{"formula": "gaseous CF3CCHF", "xc": "ωB97M-V//ωB97X-D3(BJ)", "remark": "not checked against measurements", "EA_ad [eV]": 2.73}